Computed values

* Ga on Hf's site near the interface of amorphous HfO2 on amorphous In3GaZn2O8, 1.9 Å into the amorphous HfO2 from interface 1, at a site bonded to 8 O: HSE06 (remark: one site in one model; includes a wider rearrangement of the stack; involves a charge at which the stack's own anions bond to each other; not converged with the cell's size; this method missed its lab check; includes rebonding) offset ΔQ of the potential energy minima in the configuration coordinate diagram, +1/-1 12.9 amu^½ Å
* interstitial O near the interface of HfO2 on GaN(0001), 4.4 Å into the amorphous HfO2 from interface 2, the N face, (000-1), of GaN against HfO2, bonded to 3 Hf + 1 O at charge 0, bonded to 4 Hf at charge -2: HSE06 (remark: one site in one model; includes a wider rearrangement of the stack; not converged with the cell's size; this method missed its lab check; includes rebonding) offset ΔQ of the potential energy minima in the configuration coordinate diagram, 0/-2 49.2 amu^½ Å
* 4H-silicon carbide (P6_3mc), complex formed by F in an interstitial position and Al at the Si position, hexagonal Si site, spin moment 0 μB in charge state 0 and 1 μB in charge state -1, metastable in charge state 0: r2SCAN (remark: one charge is never the lowest (negative U)) generalized coordinate change ΔQ, charge states 0/-1 7.18 amu^½ Å, ΔR_max between charge states 0 and -1 1.48 Å
* monoclinic ZrO2 (P21/c), interstitial C, net spin 1 μB at charge +3 and 0 μB at charge +2, in a metastable form at charge +3: HSE06 (remark: one charge is never the lowest (negative U)) generalized coordinate change ΔQ, charge states +3/+2 2.23 amu^½ Å, ΔR_max between charge states +3 and +2 0.18 Å
* wurtzite GaN (P63mc), Cd on Ga's site next to a vacancy of Ga, net spin 0 μB at charge 0 and 1 μB at charge -1, in a metastable form at charge -1: HISS (remark: the same atoms are lower as another defect) generalized coordinate change ΔQ, charge states 0/-1 2.80 amu^½ Å, ΔR_max between charge states 0 and -1 0.18 Å
* beta-silicon nitride, complex formed by O in an interstitial position and O at the N position, at the N site with 3 Si neighbors (average distance 1.74 Å), spin moment 1 μB in the -2 charge state and 0 μB in the -3 charge state: HISS (remark: one charge is never the lowest (negative U)) generalized coordinate change ΔQ, charge states -2/-3 5.77 amu^½ Å, ΔR_max between charge states -2 and -3 1.07 Å
* magnesium oxide (MgO), Os at the Mg position, total magnetic moment 1 μB for q = +1 and 0 μB for q = 0: r2SCAN generalized coordinate change ΔQ, charge states +1/0 1.04 amu^½ Å, ΔR_max between charge states +1 and 0 0.09 Å
* wurtzite AlN (P63mc), B on Al's site next to a vacancy of N, net spin 1 μB at charge +2 and 0 μB at charge +1: HSE06 generalized coordinate change ΔQ, charge states +2/+1 2.40 amu^½ Å, ΔR_max between charge states +2 and +1 0.35 Å
* α-aluminum oxide, C at the Al position, total magnetic moment 0 μB for q = +1 and 1 μB for q = 0: r2SCAN generalized coordinate change ΔQ, charge states +1/0 1.53 amu^½ Å, ΔR_max between charge states +1 and 0 0.21 Å
* zinc-blende InP (F-43m), interstitial In, net spin 0 μB at charge +3 and 1 μB at charge +2: r2SCAN generalized coordinate change ΔQ, charge states +3/+2 1.32 amu^½ Å, ΔR_max between charge states +3 and +2 0.05 Å
* bixbyite indium(III) oxide (Ia-3), complex formed by H in an interstitial position and F in an interstitial position, total magnetic moment 1 μB for q = +1 and 0 μB for q = 0: HISS generalized coordinate change ΔQ, charge states +1/0 3.42 amu^½ Å, ΔR_max between charge states +1 and 0 0.20 Å
* IGZO (InGaZnO4) (P2/m), complex formed by N at the O position and Li at the Zn position, ordered-cation cell, O site, neighbours 2 Ga + 2 Zn, d_avg = 2.03 Å, M = 0 μB (q = 0), M = 1 μB (q = -1), metastable at q = 0: HSE06 (remark: one charge is never the lowest (negative U); a lower electronic state was found) generalized coordinate change ΔQ, charge states 0/-1 1.93 amu^½ Å, ΔR_max between charge states 0 and -1 0.10 Å
* near-interfacial nitrogen vacancy in the Si3N4/Si(111) system, a-Si3N4 side, 1.2 Å from interface 1, site with 3 Si nearest neighbors: HSE06 (remark: one site in one model; one charge is only metastable; the defect moves or rebonds away from this site; this method missed its lab check; includes rebonding) offset ΔQ of the potential energy minima in the configuration coordinate diagram, +1/0 9.4 amu^½ Å
* silicon (Si), complex formed by F in an interstitial position and a substitutional Ge dopant, net spin moment: 1 μB for charge 0, 0 μB for charge -1, metastable defect configuration for charge -1: HISS (remark: one charge is never the lowest (negative U); it has rearranged away from the named sites; the pair isn't bound at some charges; one charge would lose its carrier to a band) generalized coordinate change ΔQ, charge states 0/-1 2.37 amu^½ Å, ΔR_max between charge states 0 and -1 0.27 Å
* BN (F-43m), vacancy of B, net spin 3 μB at charge 0 and 2 μB at charge -1: HSE06 generalized coordinate change ΔQ, charge states 0/-1 0.47 amu^½ Å, ΔR_max between charge states 0 and -1 0.06 Å
* an O vacancy near the interface of HfO2/SiO2 on Si(001), 0.1 Å into the amorphous HfO2 from interface 3, the second interface of SiO2 with HfO2, at a site bonded to 2 Hf + 1 Si: HSE06 (remark: one site in one model; one charge is only metastable; this method missed its lab check; includes rebonding) offset ΔQ of the potential energy minima in the configuration coordinate diagram, +1/0 9.5 amu^½ Å
* H_i near the SiO2/Si(001) interface in model 2, 0.1 Å deep in the Si from interface 1, bonds to 2 Si at charge +1 vs. 1 Si at charge -1: HSE06 (remark: one site in one model; includes a wider rearrangement of the stack; its rebonding leaves an atom further out short of a bond; its depth differs with its charge; this method missed its lab check; includes rebonding) offset ΔQ of the potential energy minima in the configuration coordinate diagram, +1/-1 14.1 amu^½ Å
* monoclinic gallium(III) oxide, Co at the Ga position, Ga sublattice position coordinated by 6 O atoms, mean separation 2.00 Å, total spin magnetization 2 μB (charge state 0), 3 μB (charge state -1), metastable state of the 0 defect: DD-r2SCAN (remark: a lower electronic state was found) generalized coordinate change ΔQ, charge states 0/-1 1.86 amu^½ Å, ΔR_max between charge states 0 and -1 0.17 Å
* cubic cerium dioxide, Sc at the Ce position, total magnetic moment 2 μB for q = +1 and 1 μB for q = 0: HSE06 (remark: the same atoms are lower as another defect) generalized coordinate change ΔQ, charge states +1/0 3.09 amu^½ Å, ΔR_max between charge states +1 and 0 0.31 Å
* interstitial O atom in the vicinity of the a-HfO2/a-InGaZn4O7 interface, 2.4 Å from interface 1 in a-HfO2, coordinated by 3 Hf and 1 O in the +2 charge state and by 4 Hf in the -2 charge state: HSE06 (remark: one site in one model; a metastable level; the defect moves or rebonds away from this site; its depth differs with its charge; this method missed its lab check; includes rebonding) offset ΔQ of the potential energy minima in the configuration coordinate diagram, +2/+1 33.6 amu^½ Å
* interstitial O atom in the vicinity of the a-Al2O3/a-InGa3Zn2O8 interface, 0.8 Å into amorphous InGa3Zn2O8 from interface 1, bonded to 1 O + 1 Zn at charge +1 and to 1 Al + 1 Ga + 1 Zn at charge -2: HSE06 (remark: one site in one model; a metastable level; the glass itself may hold the carrier; includes a wider rearrangement of the stack; the defect moves or rebonds away from this site; its depth differs with its charge; this method missed its lab check; includes rebonding) offset ΔQ of the potential energy minima in the configuration coordinate diagram, 0/-1 8.8 amu^½ Å
* gallium arsenide (GaAs), Nb at the Ga position, total magnetic moment 1 μB for q = +1 and 2 μB for q = 0: HISS generalized coordinate change ΔQ, charge states +1/0 1.41 amu^½ Å, ΔR_max between charge states +1 and 0 0.05 Å
* interstitial F atom in the vicinity of the a-Al2O3/a-InGaZn4O7 interface, defect bonded to 1 In and 1 Zn at q = +1 and to 1 In and 1 Zn at q = -1, located in amorphous InGaZn4O7 7.0 Å from interface 1: HSE06 (remark: one site in one model; a metastable level; the glass itself may hold the carrier; involves a charge at which the stack's own anions bond to each other; this method missed its lab check; includes rebonding) offset ΔQ of the potential energy minima in the configuration coordinate diagram, +1/0 6.8 amu^½ Å
* interstitial H in the near-interface region of a pseudomorphic In0.5Ga0.5As/InP(001) heterostructure, 8.9 Å into In0.5Ga0.5As from interface 1, charge +1 configuration bonded to 1 As, charge -1 configuration bonded to 1 Ga: HSE06 (remark: one site in one model; one charge is only metastable; this method missed its lab check; includes rebonding) offset ΔQ of the potential energy minima in the configuration coordinate diagram, +1/-1 11.8 amu^½ Å
* O vacancy near the interface of ZrO2/SiO2 on Si(001), 0.4 Å into a-SiO2 from interface 3, where SiO2 meets ZrO2 (second interface), neighbours: 1 Si, 2 Zr: HSE06 (remark: one site in one model; one charge is only metastable; this method missed its lab check; includes rebonding) offset ΔQ of the potential energy minima in the configuration coordinate diagram, +2/0 10.5 amu^½ Å
* cubic yttria, vacant Y site, at the Y site with 6 O neighbors (average distance 2.28 Å), spin moment 1 μB in the 0 charge state and 0 μB in the -1 charge state: r2SCAN (remark: one charge is never the lowest (negative U)) generalized coordinate change ΔQ, charge states 0/-1 2.84 amu^½ Å, ΔR_max between charge states 0 and -1 0.12 Å
* gallium antimonide (GaSb), O at the Sb position, net spin moment: 1 μB for charge 0, 0 μB for charge -1, metastable defect configuration for charge -1: DD-r2SCAN (remark: one charge is never the lowest (negative U)) generalized coordinate change ΔQ, charge states 0/-1 4.64 amu^½ Å, ΔR_max between charge states 0 and -1 0.46 Å
* monoclinic hafnia (P2_1/c), complex formed by H in an interstitial position and In at the Hf position, total magnetic moment 0 μB for q = 0 and 1 μB for q = -1: HISS (remark: one charge is never the lowest (negative U)) generalized coordinate change ΔQ, charge states 0/-1 2.46 amu^½ Å, ΔR_max between charge states 0 and -1 0.20 Å
* rutile (titanium dioxide), Fe at the Ti position, total magnetic moment 3 μB for q = +1 and 4 μB for q = 0: HSE06 (remark: one charge is never the lowest (negative U); the spin is unsure; depends on the cell's size) generalized coordinate change ΔQ, charge states +1/0 3.04 amu^½ Å, ΔR_max between charge states +1 and 0 0.20 Å
* quartz (silica) (P3_221), complex formed by the O self-interstitial and P at the Si position, net spin moment: 0 μB for charge +1, 1 μB for charge 0, metastable defect configuration for charge 0: HSE06 generalized coordinate change ΔQ, charge states +1/0 5.83 amu^½ Å, ΔR_max between charge states +1 and 0 0.74 Å
* hexagonal lanthana (P-3m1), Ti at the La position, total magnetic moment 0 μB for q = +1 and 1 μB for q = 0: HISS generalized coordinate change ΔQ, charge states +1/0 2.68 amu^½ Å, ΔR_max between charge states +1 and 0 0.16 Å
* HZO (HfZrO4) (Pc), Zn at the Hf position, total magnetic moment 1 μB for q = -1 and 0 μB for q = -2: HSE06 (remark: one charge is never the lowest (negative U)) generalized coordinate change ΔQ, charge states -1/-2 3.03 amu^½ Å, ΔR_max between charge states -1 and -2 0.21 Å